DFT results

Q: What does LDA give for a neutral Br vacancy (4-fold site) in Sc2PBr3 (P4/mmm) (24-atom cell, from the pure elements)?
A: The formation enthalpy is 4.63 eV.